Calculated properties

HSE06 hybrid DFT run on diamond cubic Si in Fd-3m, interstitial Cr, charge +1, spin 5/2, about Td symmetry, nucleus: Cr with 10 Si at 2.47 to 2.76 Å, part of the defect and with the most spin (remark: not checked against measurements) finished: ⁵³Cr quadrupolar coupling constant CQ = 0.00 MHz